First-principles data

The etch step (*O)3Si(OCH3) + HF(g) + HF(g) → (*O)2SiF(OCH3) + *OH + HF(g) (HF breaking the Si-O back bond, with a second HF as the proton's relay) on (101) face of α-cristobalite SiO2 carrying 4.9 OCH3 per nm² (simulation box with 1.63 nm² in-plane area) was studied in r2SCAN+rVV10, where its lower-bound value of the transition structure's imaginary frequency equals 303 cm⁻¹.
One impact of a neutral 75 eV Ar atom on uncovered Cu(111) substrate (impact along the surface normal, target point offset 0.1 Å from the center of the largest top-layer opening, initial lateral distances 1.36 and 1.47 Å to top Cu atoms, substrate temperature 0 K, depths referenced to the highest host atom, positive inward) was studied in r2SCAN molecular dynamics (remark: one trajectory, not a mean), where its projectile d_NN (t = 22.7 fs) equals 1.57 Å, its projectile d_NN (t = 27.3 fs) equals 1.84 Å, its projectile d_NN (t = 48.4 fs) equals 1.42 Å, its projectile d_NN (t = 137.6 fs) equals 2.36 Å, its projectile d_NN (t = 243 fs) equals 2.96 Å and its projectile d_NN (t = 303.9 fs) equals 4.17 Å.
Within r2SCAN+rVV10, the reaction W-O + HCl → W-Cl + H-O of one molecule with one W-O bond in WO3 in the amorphous state (attack on W bonded to 6 O, cleaving one typical 1.93 Å bond to O that bridges 2 W at 109°) (remark: a learned potential made the glass; its cells are open ones, with large voids) is found to have a ZPE correction to the energy of the reactant complex (relative to the isolated molecule and pristine glass) of 0.04 eV.
Within r2SCAN, diamond (space group Fd-3m) doped with 0.781 at.% substitutional bismuth on carbon sites (1.4×10²¹ atoms/cm³) (periodic dopants in the neutral charge state, lattice vectors of the r2SCAN-relaxed undoped host) is found to have a mean Δa/a_0 (free cell) of 0.977 % and a linear lattice strain per unit dopant concentration of 7.05 Å³.
Within DLPNO-CCSD(T)/CBS//B3LYP-D4 plus ωB97M-V/SMD solvation with no outer waters, the equilibrium in water between reactants [Ag(C2H7NO)(H2O)]⁺ + C2H7NO and products [Ag(C2H7NO)2]⁺ + H2O (ligand, in any protonation state: ethanolamine) (remark: the same calculation in ωB97M-V/SMD missed its lab check; the method's mean absolute error on like measurements is 9.5 log units) is found to have a log10 K_assoc at T = 25 °C of 6.5.
One HF molecule in a-SiOₓ (x = 1.5, Si44O66 model) (at one cell's bottleneck, in a ring of 7 Si and 5 O atoms, centred 2.16 Å from the nearest atom of the undisturbed glass, closest contact H to O 1.61 Å, at the transition state) was studied in r2SCAN+rVV10 (remark: the glass is a bond-switching model), where its highest harmonic normal-mode frequency of the gas species with the glass network fixed equals 3380 cm⁻¹, its harmonic vibrational frequency of the guest's 2nd highest mode with the glass atoms frozen equals 820 cm⁻¹, its 3rd highest harmonic vibrational wavenumber of the guest in the rigid glass equals 730 cm⁻¹, its 4th highest harmonic normal-mode frequency of the gas species with the glass network fixed equals 280 cm⁻¹ and its 5th highest harmonic normal-mode frequency of the gas species with the glass network fixed equals 180 cm⁻¹.
Within HSE06 (partly with r2SCAN force constants) + T-matrix, S on C's site in 4H-SiC (P63mc) (4H polytype, hexagonal (h) C site, neutral) (remark: not checked against measurements; from a small supercell, whose images affect the defect strongly) is found to have a ν_res, lowest resonant scattering frequency of phonons, sharp or broad, from phase shifts of 7.7 THz.
Si3H8* → SiH3SiHSiH3* + H* over Si-terminated CoSi2(111) in the presence of 3.6 CO per nm² (slab area 1.12 × 10⁻¹⁴ cm² per cell) was studied in harmonic transition-state theory on r2SCAN+rVV10//rev-vdW-DF2 (remark: the same calculation in rev-vdW-DF2 missed its lab check on clean surfaces' barriers), where its log10 k_fwd (s⁻¹) at 200 °C equals 7.6, its log10 k_fwd (s⁻¹) at 300 °C equals 8.4 and its log10 k_fwd (s⁻¹) at 400 °C equals 8.9.
Zn-site Pt in zinc-blende ZnS was studied in r2SCAN (remark: this charge state isn't settled), where its platinum Bader net charge at a total defect charge of +1 equals 0.43 e.
Bi-site Zr in α-Bi2Te3 was studied in HSE06 + a hydrogenic model with r2SCAN's band mass (remark: spin-orbit coupling matters here, and is left out; less sure for a partly filled d or f shell; this method missed its lab check), where its (+/0) charge transition level above the VBM equals 0.86 eV and its (+/0) charge transition level below the CBM equals 0.00 eV.
A surface Al atom (bonded to 6 Al, and to C of the adsorbate; 0.5 Å above the adsorbate-free surface's top heavy atom) beside the adsorbed product of the step Pt(MeCp)Me3 → Pt(MeCp)Me2* + Me* on bare Al(111) (coverage 0.91 per nm²) was studied in r2SCAN ΔSCF on r2SCAN+rVV10 geometries (remark: its lab check passed, but had no case like this; the product may have lower forms), where its Al 2p3/2 BE (vs. E_F, one-point calibration to experiment) equals 72.54 eV, its XPS chemical shift of Al 2p3/2 from the substrate component equals -0.11 eV, its initial-state term of ΔE_B(Al 2p3/2) relative to the substrate line equals -0.19 eV and its core-hole screening contribution to the Al 2p3/2 BE shift relative to the substrate signal equals 0.08 eV.
Within rev-vdW-DF2, the reaction HI* → H* + I* on Ru(0001) precovered with 6.9 Cl per nm² (1.02 nm² cell) (remark: this method missed its lab check on clean surfaces' barriers) is found to have a transition-state energy relative to the adsorbed reactant of 0.18 eV and an activation energy of the reverse reaction from the separately adsorbed products of 1.42 eV.
An ordered monolayer of the aminosilane C8H21NSi (O-H* + R-SiMe2(NMe2) → O-SiMe2R* + HNMe2, R = butyl) on hydroxylated rutile SnO2(110), with 4.7 terminal OH and 4.7 bridging OH per nm² (areal density 2.33 nm⁻², 1-molecule supercell) was studied in r2SCAN+rVV10 on rev-vdW-DF2 geometries (remark: this kind of calculation missed its lab check; sensitive to the slab's thickness; such changes were mostly too negative), where its ΔΦ (vacuum level shift, no band bending) equals -0.15 eV.
The H-Ca pair (H_i–Ca_Al) in wurtzite AlN (total magnetic moment 0 μB for q = 0 and 1 μB for q = -1, metastable configuration at q = -1) was studied in HISS + one-dimensional multiphonon theory with HSE06 coupling (remark: one charge is never the lowest (negative U); one vibration describes it poorly; the carrier changes its orbital on the way; from an extrapolated curve; such values missed their lab check badly, and real capture can be far faster), where its electron trapping cross-section at 300 K, direct multiphonon mechanism, trap charge 0 before capture equals 8.7e-20 cm².
Within optB86b-vdW on r2SCAN geometries, dissolved Sb in TaC (Fm-3m) (rich limits set by the pure elements or spontaneous vacancies, ignoring other compounds) (remark: the same calculation in r2SCAN missed its lab check) is found to have a Q (V_Ta mechanism, equilibrium, Ta-rich, from the most stable site) of 8.19 eV and a C-rich equilibrium activation enthalpy of diffusion via V_Ta, with its most stable site as the zero of energy of 7.59 eV.
The Zn-Zn pair (Zn_In–Zn_In) in bixbyite In2O3 (charge -1, spin 1/2, on the In site with 6 O at a mean 2.18 Å and the In site with 6 O at a mean 2.19 Å, about C1 symmetry, nucleus: Zn with 6 O at 2.07 to 2.25 Å, part of the defect, 2.07 Å from the atom with the most spin) was studied in HSE06 (remark: this charge is never the stable one; the isotropic part lacks core polarization), where its isotropic part of the zinc-67 hyperfine coupling equals -25.3 MHz and its ⁶⁷Zn anisotropic hyperfine constant b (A∥ = a + 2b) equals 1.68 MHz.